{"formula": "zirconium monosulfide (ZrS)", "sg": "#186", "xc": "RPA@r2SCAN", "remark": "doubtful: it includes the strain energy of another functional's geometry", "formation energy [eV per atom]": -1.28}